{"compound": "C on O's site near the interface of amorphous SiO2 on amorphous InGaZnO4", "system": "5.4 Å into the amorphous InGaZnO4 from interface 1", "method": "HSE", "remark": "one site in one model; shallow levels aren't counted; includes a wider rearrangement of the stack; a lower state of another sort isn't counted; its depth differs with its charge", "lowest-formation-energy charge state with the Fermi level at the valence band edge of amorphous InGaZnO4 [e]": 6, "most stable charge state when EF lies at the CBM of a-InGaZnO4 [e]": 4}